{"formula": "KNaTa2O6", "sg": "Fm-3m", "case": "-4.5% biaxial (001) strain at constant perpendicular cell length", "xc": "DFT-PBEsol", "calculated lowest direct bandgap [eV]": 2.312}
{"formula": "TiRuFeGe", "sg": "F-43m", "xc": "WC", "bulk elastic modulus [GPa]": 239}
{"formula": "Cd2Zn3Se3Te2", "sg": "R3m", "xc": "DFT-HSE06", "calculated energy band gap [eV]": 0.93}
{"formula": "PbSi4O9", "sg": "C2", "xc": "evGW@r²SCAN", "calculated lowest direct bandgap [eV]": 6.005}